Computed values

a-In–Ga–Zn–O with cation ratio In:Ga:Zn = 1:1:4, O atom (bonded to 1 In and 2 Zn; 3.01 Å from the defect) at an O vacancy holding one H (charge +1; as H on metal; the missing O was bonded to 1 In, 1 Ga and 2 Zn; nearest metals Ga at 1.8 Å, Zn at 2.0 Å, In at 2.5 Å, Zn at 2.6 Å and Ga at 3.2 Å) by r²SCAN (remark: not checked against measurements; a learned potential made the glass; without the cell's charged background, about 0.2 eV higher per unit of positive charge; with the core hole its sign may differ) -> initial-state O 1s binding-energy shift (relative to its element's mean in the defect-free film) 0.03 eV, initial-state O 1s binding-energy shift (relative to the same atom without the defect) 0.16 eV